Simulation summary

With DFT (LDA), we obtain for a neutral H interstitial in ScAl2 in Cmmm (72-atom cell, Al-rich) (remark: doubtful: it includes the strain energy of another functional's geometry) a formation energy of -0.17 eV. Calculations on the (001) surface of TiTa2Nb6 in C2/m (20.1 Å film) with DFT-r2SCAN yield a surface energy of 2.68 J/m².